Computed values

| formula | space group | functional | remark | result |
|---|---|---|---|---|
| Ca4Hf3TiO12 | I4mm | r2SCAN+rVV10 | - | density 5.87 g/cc; energy relative to the most stable decomposition products 131 meV atom⁻¹; cohesive energy 6.93 eV per atom |
| Y4ZnN3 | P6_3/mmc, hexagonal | PBEsol | - | formation enthalpy -1.40 eV per atom |
| Zr5Tl2C3 (0001) | R-3m, rhombohedral | r2SCAN | - | γ_surf 1.65 J/m^2 |
| ThOs2SiC | Cmcm, orthorhombic | r2SCAN | - | density 13.59 g/cc; energy relative to the most stable decomposition products -52 meV atom⁻¹; cohesive energy 7.48 eV per atom; density of states at the Fermi energy 0.34 per eV per atom |
| Y3HfSb5 | P6_3/mcm, hexagonal | r2SCAN+rVV10 | - | minimum site-exchange energy of two unlike atoms 1.52 eV |
| SrCu4Al2 (100) | I4/mcm, tetragonal | r2SCAN | - | adsorption energy of the undissociated CH4 molecule with the r²SCAN meta-GGA -0.18 eV |
| Cs4Au | Cmmm | r2SCAN+rVV10 | the magnetic order is undecided | net spin moment 0.13 Bohr magnetons per atom |
| Sr2CuN2 | I4/mmm, tetragonal | r2SCAN | - | formation enthalpy -0.57 eV per atom |